Calculated properties

Within r2SCAN meta-GGA, a He interstitial defect (He_i) in GaRh3Te [P4/nmm, no. 129] (remark: in a cell of 20 atoms) is found to have a binding energy of one added He atom of -1.16 eV and a volume that one added He atom takes up of 3.5 Å³.
Within r2SCAN meta-GGA, a He interstitial defect (He_i) in TiK2O3 [Cmce, no. 64] (remark: in a cell of 24 atoms) is found to have a binding energy of one added He atom of -0.34 eV and a volume that one added He atom takes up of 8.4 Å³.
A He interstitial defect (He_i) in Ce2AsO2 [P-3m1, no. 164] was studied in r2SCAN meta-GGA, where its binding energy of one added He atom equals -0.65 eV, its volume that one added He atom takes up equals 2.2 Å³ and its change of the cell's net moment with one He atom added equals 0.06 μB.
Within r2SCAN meta-GGA, a He interstitial defect (He_i) in Sn4ZnPt5Pd4Sc5 [I-4, no. 82] (remark: in a cell of 19 atoms) is found to have a binding energy of one added He atom of -0.97 eV and a volume that one added He atom takes up of 3.3 Å³.
Within r2SCAN meta-GGA, a He interstitial defect (He_i) in AlCd2Pt5Si7 [C2/c, no. 15] is found to have a binding energy of one added He atom of -1.02 eV, a volume that one added He atom takes up of 3.3 Å³ and a change of the cell's net moment with one He atom added of 0.00 μB.
A He interstitial defect (He_i) in Al4CO4 [P21, no. 4] was studied in r2SCAN meta-GGA, where its binding energy of one added He atom equals -0.45 eV, its volume that one added He atom takes up equals 3.0 Å³ and its change of the cell's net moment with one He atom added equals 0.00 μB.
A He interstitial defect (He_i) in Zr4U3P8 [R-3m, no. 166] was studied in r2SCAN meta-GGA, where its binding energy of one added He atom equals -0.42 eV, its volume that one added He atom takes up equals 3.0 Å³ and its change of the cell's net moment with one He atom added equals 0.09 μB.
Within r2SCAN meta-GGA, a He interstitial defect (He_i) in Ti6ScC3O6 [P-31m, no. 162] is found to have a binding energy of one added He atom of -0.61 eV, a volume that one added He atom takes up of 2.8 Å³ and a change of the cell's net moment with one He atom added of 0.00 μB.
A He interstitial defect (He_i) in Sc3Y4S8 [I4/mmm, no. 139] was studied in r2SCAN meta-GGA, where its binding energy of one added He atom equals -0.29 eV, its volume that one added He atom takes up equals 2.4 Å³ and its change of the cell's net moment with one He atom added equals 0.00 μB.
A He interstitial defect (He_i) in Hf6SrCsN9 [P312, no. 149] was studied in r2SCAN meta-GGA, where its binding energy of one added He atom equals -0.12 eV, its volume that one added He atom takes up equals 0.7 Å³ and its change of the cell's net moment with one He atom added equals 0.00 μB.
Within r2SCAN meta-GGA, interstitial He in WNiP8 [P-31c] is found to have a binding energy of one added He atom of -2.60 eV, a volume that one added He atom takes up of 6.7 Å³ and a change of the cell's net moment with one He atom added of 0.00 μB.
Within r2SCAN meta-GGA, a He interstitial defect (He_i) in Hf2Sc2Ba4O11 [C2, no. 5] is found to have a binding energy of one added He atom of -0.30 eV, a volume that one added He atom takes up of 1.2 Å³ and a change of the cell's net moment with one He atom added of 0.00 μB.